loss of one H atom from adsorbed CH2CCC to the Ru(0001) surface, leaving CHCCC* and H* by harmonic transition-state theory on rev-vdW-DF2 (remark: this method missed its lab check on barriers) => log10(k1/s⁻¹), forward step, T = 200 °C 8.1, log10(k1/s⁻¹), forward step, T = 300 °C 9.0, log10(k1/s⁻¹), forward step, T = 400 °C 9.7, 300 °C reverse rate constant per site at unit coverages, log10(k/s⁻¹) 6.6
gas-phase dissociative ionization e⁻ + NiCl2(SMe2) → NiCl(SMe2) + Cl⁺ + 2 e⁻ by PBE0-D3(BJ)//ωB97X-D3(BJ) (remark: not checked against measurements; the double hybrid and the other functionals disagree) => Eth (thermochemical, 0 K) 16.22 eV
aqueous conversion of [Y(SO4)(H2O)7]⁺ (square antiprismatic, singlet, ligand bound by 1 sulfuryl O) to [Y(SO4)(H2O)8]⁺ (tricapped trigonal prismatic, singlet, ligand bound by 1 sulfuryl O), balanced by liquid water; ligand, in any protonation state: sulfate by PBE0-D3(BJ)/SMD//B3LYP-D4 with no outer waters (remark: not checked against measurements) => standard free energy change ΔG° at 25 °C 18.5 kJ/mol
gaseous Zr(OtBu)2⁻, doublet, anion of: bis(tert-butoxo)zirconium by ωB97X-D3(BJ) => net Hirshfeld charge on the Zr atom -0.14 e, Hirshfeld charge on each tert-butoxo ligand -0.43 e, spin population (Hirshfeld) of the zirconium atom 1.00, Hirshfeld spin population on each tert-butoxo ligand 0.00